Simulation summary

## Ge(100)-p(2×2) (clean, buckled dimers), C atom (bonded to O and 2 Co) of intact adsorbed dicobalt hexacarbonyl tert-butylacetylene, at a coverage of 0.78/nm²
r2SCAN on r2SCAN+rVV10 geometries results
remark: partly dissociated, with a bond stretched by over 18%; less sure, as electrons probably drifted into a level that the hole pulls down
Bader charge of C (with the core hole, counting its charge): 0.26 e
adsorbate's gain of Bader electrons with the core hole (which overstates the charge transfer): 0.39

## Ru2Al3 (I4/mmm), In migration by the vacancy mechanism, on Ru's site, paired with a vacancy of Ru
r²SCAN results
magnetic moment of In (at the transition state): 0 μB
relaxation volume (at the transition state): 14.5 Å³
shortest In-Al distance (at the transition state): 2.73 Å
shortest In-Ru distance (at the transition state): 2.94 Å

## zinc-blende ZnS (F-43m, no. 216), Re at the Zn position (Re_Zn), chemical potentials referenced to the elemental phases
HSE06 results
remark: a hybrid suits this metal reservoir poorly; not checked against measurements
formation energy with Fermi level in mid gap: 4.13 eV
most stable charge with Fermi level in mid gap: 1 e
formation energy with Fermi level at valence band top (charge +3): 1.60 eV
formation energy with Fermi level at valence band top (charge +2): 1.74 eV
formation energy with Fermi level at valence band top (charge +1): 2.44 eV
formation energy with Fermi level at valence band top (charge 0): 4.68 eV

## the gas-phase protolysis Cu(iPr-amd) + (CH3)3CNH2 → Cu((CH3)3CNH) + HiPr-amd, HiPr-amd: N,N'-diisopropylacetamidine, iPr-amd: N,N'-diisopropylacetamidinate
PBE0-D3(BJ)//ωB97X-D3(BJ) results
remark: the same calculation in ωB97M-V missed its lab check on activation energies; the saddle lies below the separated products
activation enthalpy at 298 K (from separated reactants, singlet path): -95.5 kJ/mol

## Sr-W co-doped m-ZrO2 (P21/c), 6.25 cat% Sr and 6.25 cat% W, σ = 0, single SQS configuration, Zr28Sr2W2O64
LDA results
mean static permittivity (at fixed strain): 21.0
lowest principal static permittivity (at fixed strain): 17.0
middle principal static permittivity (at fixed strain): 22.1
highest principal static permittivity (at fixed strain): 23.8

## amorphous SiO2 with an amorphous Hf0.5Zr0.5O2 overlayer, Zr atom (bonded to 1 H at 1.94 Å and 6 O at 2.13 to 2.67 Å; bonded to the added H; 5.5 Å into the amorphous Hf0.5Zr0.5O2 from the interface) at interstitial H (charge -2; spin moment 1 μB; 4.5 Å into the amorphous Hf0.5Zr0.5O2 from the interface) in a stack
HSE06 ΔSCF results
remark: atoms' shifts narrowly missed their lab check; one small model of the interface; the mean of any spin-split line; includes a wider rearrangement of the stack
core-level Zr 3d binding-energy shift (relative to the mean line inside the amorphous Hf0.5Zr0.5O2 without the defect): -1.67 eV

## hexagonal V2AlC (P6_3/mmc, no. 194), one added atom of niobium, V-site kick-out, with the displaced V kept in the cell
r²SCAN results
magnetic moment of Nb: 0 μB
relaxation volume: 20.9 Å³
shortest Nb-C distance: 2.13 Å
shortest Nb-Al distance: 2.72 Å

## wurtzite AlN (P63mc), Li on Al's site next to Ti on Al's site, charge -2, spin 1/2, about Cs symmetry, nucleus: Ti with 4 N at 1.86 to 2.16 Å, part of the defect and with the most spin
HSE06 results
remark: transition-metal guests' couplings missed their lab check; much of the isotropic part may be the PAW potential's error; the orbital term is left out, and may be large
isotropic ⁴⁷Ti hyperfine coupling a: 42.6 MHz

## GaSb (F-43m) with Si on 6.25% of the Sb sites (1.1×10²¹ cm⁻³), periodic array of neutral dopants, at the undoped r2SCAN+rVV10 lattice, no spin-orbit coupling
r²SCAN results
remark: not checked against measurements
Fermi level below the valence band edge (undoped host with as many holes in jellium): 0.385 eV

## H/Si(001)-(2×1) (fully covered apart from the reacting sites), band of the rock of SnH3 bonded to Ge (2 modes per cell) at the reacting site after the step SnH4(g) → SnH3* + H* (at the two atoms of one dimer (bare Ge and bare Ge)), slab model with a cell area of 2.4 nm²
rev-vdW-DF2 results
remark: not checked against measurements; the product may have lower forms
infrared intensity (per cell, field normal to the surface): 2.3 km/mol

## the reaction Al(dmap)(CH3)2* → Al(CH3)2* + dmap* on Al-terminated NiAl(100), dmap: 1-dimethylamino-2-propoxide
harmonic transition-state theory on r2SCAN+rVV10//rev-vdW-DF2 results
remark: the same calculation in rev-vdW-DF2 missed its lab check on barriers
log10 of the forward rate constant in s⁻¹ (200 °C): 8.3
log10 of the forward rate constant in s⁻¹ (300 °C): 9.2
log10 of the forward rate constant in s⁻¹ (400 °C): 9.8
log10 of the backward rate constant in s⁻¹ (300 °C, per site at unit coverages): 6.9
log10 of the reaction probability per collision from the gas (300 °C): 0.0

## a shorted capacitor of polar (Pca21) Hf0.5Zr0.5O2 (001) between Ti-ended TiN(111) electrodes, 8 cation planes thick, ordered alloy, rock-salt TiN strained to fit the film, abrupt single-domain model, polarization counted from cubic fluorite, polarized from bottom to top, with one added H atom between cation planes 3 and 4 from the bottom, one per 79 Å², neutral cell
RPBE on r2SCAN+rVV10 geometries results
remark: not checked against measurements; the film became distorted at an interface
formation energy of the added H (relative to H2 at 0 K, uncorrected): 2.07 eV